Computed values

Formula; System; Functional; Height of the boron atom over the uppermost atoms of the pristine surface [Å]; Minimum B–Cu interatomic distance [Å]; QTAIM charge of B [e]
the transition state for diffusion of B into the Cu(100) surface; 1.7 B atoms/nm², between its most stable site on the surface and that up to 2.15 Å deep; rev-vdW-DF2; -0.27; 1.92; -0.15